| Formula | Space group | Functional | Average distance d$_{avg}$ from S to the 4 nearest atoms [angstrom] |
|---|---|---|---|
| Bi$_4$S$_3$OTe$_2$ | C222 | r²SCAN | 2.719 |